ordered GaAs0.875P0.125 in F-43m, No. 216 | DFT-r2SCAN | compression modulus 74 GPa
BO (boron monoxide) in Immm, No. 71 | DFT-HSE06 | calculated lowest direct bandgap 5.87 eV
BiAsO3 in P21/c, No. 14 | DFT-HSE06 | calculated lowest direct bandgap 4.23 eV | density 6.76 g/cm3 | energy above the convex hull of competing phases -34 meV per atom
Cu2In6O5Br5 in Pmmn, No. 59 | r2SCAN, for the best-conducting or the mean polarisation | energy of the lowest-lying plasmon mode for the most conducting or the mean polarization 1.65 eV
K6Mg3As4S12 in I-43d, No. 220 | DFT-HSE06 | volume 28.0 Å³/atom
YSiS in P31m | DFT-r2SCAN | compression modulus 78 GPa
SrLa2C6 in P21/c, No. 14, temperature: 900, bands: hse06, carriers: electrons, doping: 19 | AMSET without the carriers' screening of phonons (r2SCAN's bands fitted to HSE06's, with spin-orbit coupling) | AMSET electron drift mobility at T = 900 K 6 cm²/(V s) | μ_e (AMSET, 900 K, second-best axis) 4 cm²/(V s) | relative contribution of polar optical phonons to electron scattering in the pure crystal at 900 K 94 % | Fröhlich scattering rate for electrons in the pristine material at 900 K 370.7 per ps | AMSET-calculated mobility at 900 K for an electron concentration of 10¹⁹ cm⁻³ 6 cm²/(V s) | AMSET n-type conductivity at 900 K for n = 10¹⁹ cm⁻³ 10 S/cm
Zn2Ti3O8 in P-1, No. 2, gap: G0W0, wavelength: 589, thickness: 500 | G₀W₀@r2SCAN | calculated G0W0 band gap to which the spectrum is shifted 5.05 eV
NbC8 in P6/mmm | DFT (LDA) | total magnetic moment per atom 0.00 μB per atom
r-BN in R3m, (01-18) surface | r2SCAN+rVV10 (remark: may be polar) | E_surf 3.23 J/m²
CdAsP in I212121, No. 24 | DFT-r2SCAN | volume 23.8 Å³/atom
Ni5O8 in P2/m | Slack's formula on r2SCAN+U's elastic constants | phonon thermal conductivity at room temperature (Slack model) 4.7 W/m·K
Ba4BiNSe in I4mm, No. 107, temperature: 600, bands: hse06, carriers: holes, doping: 19 | phonons at Γ and the response to a field (r2SCAN) | zero-frequency dielectric constant ε(0) given to AMSET 29.9 | effective phonon energy for polar optical scattering 22 meV
PaTcGe in Pnma | DFT-r2SCAN | volume 19.2 Å³/atom
InGa2N3 in Cc | r2SCANh, of the electrons alone, at long wavelengths | birefringence 0.012 | index of refraction 2.411
Sc3AsSeS in P3m1 | r2SCAN+rVV10 | second-highest principal plasma energy divided by the highest 1 | flat-surface solar absorptance 51 % | light transmittance τ_v of a layer of thickness 10 nm under daylight illumination 62 % | LSPR quality factor −ε′/ε″ (λ = 633 nm) 0.00 | optical reflectivity at a wavelength of 633 nm 18 % | reflectance difference between polarizations at 633 nm 3 points